Calculated properties

r2SCAN run on Fe3Ta2S8 (Pbam) finished: Fe–S nearest-neighbor distance = 2.25 angstrom, Ta–S nearest-neighbor distance = 2.43 angstrom